Formula; Case; Method; Smallest interatomic distance between non-bonded adsorbate Co and surface Cl atoms [angstrom]; Maximum change in Co–C bond length upon adsorption [angstrom]; Largest change in C-C bond length on adsorption [angstrom]
CoCp(CO)2 adsorbed on Ge(100)-(2×1), with one Cl on each dimer atom; coverage 0.78 per nm², intact; r²SCAN+rVV10; 3.33; 0.043; -0.031